First-principles data

Compound	Symmetry	System	Functional	Remark	Electrical resistivity at 300 K [μΩ·cm]	lab value
CuPSiTi	P4/nmm	on the lattice of ZrCuSiP	DFT-r2SCAN	-	32.2	-
SrPt2Zn3	P6/mmm	-	DFT-r2SCAN	-	11.8	-
intermetallic Ta2NbMo3	R-3m	on the lattice of Hf2NbMo3	DFT-r2SCAN	-	31.8	-
intermetallic BaSr2Y	P4/mmm	-	DFT-PBEsol	doubtful	104.7	-
RuNiGaAl	Pmmm	-	DFT-PBEsol	-	6.8	-
lithium palladium antimonide (Li2PdSb)	F-43m	-	DFT-PBEsol	-	13.2	-
CNTaTi	Imm2	-	DFT-PBEsol	-	82.8	-
intermetallic Ag3Sn	P63/mmc	-	DFT-PBEsol	-	9.3	Ag3Sn (Cu3Ti type (oP8), Pmmn): resistivity = 12.5 μΩ cm